DFT results

Formula; Space group; Theory; D(E) averaged from about 0.2 eV below to about 0.2 eV above EF [states/eV per atom]; G_Hill [GPa]; Young's modulus (Voigt–Reuss–Hill average) [GPa]; VRH Poisson's ratio; Longitudinal wave speed cL in a polycrystal [km/s]; Polycrystalline shear wave velocity [km/s]
Mg2Al; C2/c; DFT (PBEsol); 0.436; 14.01; 38.34; 0.369; 5.688; 2.594